Calculated properties

initially bare monoclinic HfO2(-111), then modified (added HCl: 3.1 per nm²), recoil ejection of HfCl from the surface, kick along the outward normal to the group HfCl as a whole, which has 5 Hf-O bonds to the surface and whose Hf lies 2.47 Å below the highest atom, 1.31 nm² cell at 0 K, one trajectory after a recoil of 25.35 eV, the departing fragment being the kicked atoms with any ligands that hung on them, less any that have broken away
functional: r2SCAN molecular dynamics
height gained by the departing fragment at t = 11.8 fs: 0.56 Å
height gained by the departing fragment at t = 22.3 fs: 1.03 Å
height gained by the departing fragment at t = 34.3 fs: 1.53 Å
height gained by the departing fragment at t = 47.8 fs: 2.04 Å
height gained by the departing fragment at t = 62.8 fs: 2.53 Å
height gained by the departing fragment at t = 80.8 fs: 3.04 Å

aqueous cleavage of the Ge-Ge bond of GeH3-GeH3 (a cluster model of germanium) by water (helped by H3PO4), adduct-free direct pathway, 1 M etchant, 3 added explicit waters
functional: ωB97M-V/SMD//B3LYP-D4
remark: this method missed its lab check
G(reactant complex) − G(separated reactants) at 25 °C: 22.8 kJ mol⁻¹
Gibbs energy of activation Δ‡G at 25 °C for step 1 (germanium–oxygen bond formation, germanium–germanium bond cleavage and hydrogen transfer) referenced to the separated reactants: 177.1 kJ mol⁻¹
ΔG of the intermediate vs. separated reactants (bond broken, new group bound to the center, 25 °C): 173.4 kJ mol⁻¹
G(TS2, 2 H transfers) − G(separated reactants) at 25 °C: 174.9 kJ mol⁻¹
G(product complex) − G(separated reactants) at 25 °C: 39.5 kJ mol⁻¹